First-principles data

Task: estimate the r2SCAN+rVV10 result for Ca3Al2Sb4 (space group Pnnm).
Answer: stiffness matrix element C44 40.9 GPa, stiffness matrix element C55 26.5 GPa and stiffness matrix element C66 20.2 GPa

Q: What does r²SCAN give for LaYPd4In2 (space group P-6m2)?
A: The imaginary part of the dielectric constant due to interband transitions at 3 eV is 9.2 and the imaginary part of the dielectric constant due to interband transitions at 5 eV is 7.5.